When Ru2TaSb (P4/mmm, No. 123) is calculated with MN15-L, the density of states within about 0.2 eV of the Fermi level is 0.866 states/eV per atom and the mean Fermi velocity is 3.809 10⁵ m/s.
When InZnAuTi (F-43m, No. 216) is calculated with r2SCAN+rVV10, the density of states within about 0.2 eV of the Fermi level is 0.724 states/eV per atom and the mean Fermi velocity is 2.713 10⁵ m/s.
When IrPt2Sn (P4/mmm) is calculated with DFT (LDA), the density of states within about 0.2 eV of the Fermi level is 0.536 states/eV per atom and the mean Fermi velocity is 3.488 10⁵ m/s.
We ran SCAN+rVV10 on Zn2TaTi (P4/mmm, No. 123) and found that its density of states within about 0.2 eV of the Fermi level is 0.423 states/eV per atom, its mean Fermi velocity is 5.887 10⁵ m/s, its spin polarisation near the Fermi level is 8.73 % and its largest spin moment on one atom is 0.749 μB.
We ran hybrid DFT (HSE06) on ZnNiLa2 (Amm2, No. 38) and found that its density of states within about 0.2 eV of the Fermi level is 0.718 states/eV per atom and its mean Fermi velocity is 2.552 10⁵ m/s.
When VNb2 (I4/mmm) (on the lattice of VW2) is calculated with r2SCAN+SOC, the density of states within about 0.2 eV of the Fermi level is 1.357 states/eV per atom and the mean Fermi velocity is 4.496 10⁵ m/s.
We ran AM05 on CsCl-type iron monosilicide and found that its density of states within about 0.2 eV of the Fermi level is 0.349 states/eV per atom and its mean Fermi velocity is 1.846 10⁵ m/s.
When Ru2NbTi (P4/mmm, No. 123) is calculated with AM05, the density of states within about 0.2 eV of the Fermi level is 0.998 states/eV per atom and the mean Fermi velocity is 3.284 10⁵ m/s.
When Fe2Sr2OSe2F2 (I4/mmm, No. 139) (at a pressure of 12 GPa) is calculated with DFT (LDA), the density of states within about 0.2 eV of the Fermi level is 0.668 states/eV per atom, the spin polarisation near the Fermi level is -28.61 % and the largest spin moment on one atom is 3.035 μB.
We ran WC on Ga2ZnPt2 (P-3m1, No. 164) and found that its density of states within about 0.2 eV of the Fermi level is 0.292 states/eV per atom.
When Hf2SiO (P63/mmc) (+1% biaxial strain in the (0001) plane) is calculated with DFT (PBEsol), the density of states within about 0.2 eV of the Fermi level is 0.301 states/eV per atom, the energy relative to the unstrained cell is 1.863 meV/atom and the mean in-plane stress, positive in tension is 1.966 GPa.
We ran DFT (r2SCAN) on Cu3Pt (R-3m, No. 166) (at the lattice parameters of PtNi3) and found that its density of states within about 0.2 eV of the Fermi level is 0.312 states/eV per atom and its mean Fermi velocity is 9.210 10⁵ m/s.